First-principles data

Calculations on the reaction O-AlH2(NEtMe2)* + H2O → O-AlH(OH)(NEtMe2)* + H2 (co-reactant's ligand exchange; following O-H* + AlH3(NEtMe2) → O-AlH2(NEtMe2)* + H2; the grafted Al is bonded to one O of the surface) on low-cristobalite SiO₂(101) carrying 4.9 single (Q³) SiOH groups per 100 Å² (1.63 nm² cell) with transition-state theory on r2SCAN+rVV10 (remark: this method missed its lab check on barriers) yield a log10 of the reaction rate per free site (s⁻¹) from the gas phase at 1 Torr and 200 °C of 4.6, a log10 of the reaction rate per free site (s⁻¹) from the gas phase at 1 Torr and 300 °C of 4.0, a log10 of the reaction rate per free site (s⁻¹) from the gas phase at 1 Torr and 400 °C of 3.6, a log10 of the first-order rate constant in s⁻¹ for barrier crossing from the adsorbed state at 100 °C of 6.7, a log10 of the first-order rate constant in s⁻¹ for barrier crossing from the adsorbed state at 200 °C of 7.8 and a log10 of the first-order rate constant in s⁻¹ for barrier crossing from the adsorbed state at 300 °C of 8.5.